First-principles data

ordered Mg₀.₂Zn₀.₈Se₀.₄Te₀.₆ (#160), +1% uniaxial strain along [11-20] by GGA-PBEsol -> hole mass (harmonic mean over directions) 0.231 m_e, energy relative to the unstrained cell 0.440 meV/atom, uniaxial stress, positive in tension 0.587 GPa
CBr3F (Pnma), at 6 GPa by vdW-DF-cx -> theoretical smallest direct gap 3.217 eV
cubic perovskite BaSiO3 (Pm-3m) by rigid-ion Morse (force field) -> bulk modulus 199 GPa
MoCa₂O₄ (#139) by r²SCAN -> density 4.385 g/cm³, mean distance to the nearest neighbour 2.052 Å, lattice constant a 3.846 Å, lattice constant c 12.29 Å, mean distance from the Ca site to its 9 nearest neighbours 2.645 Å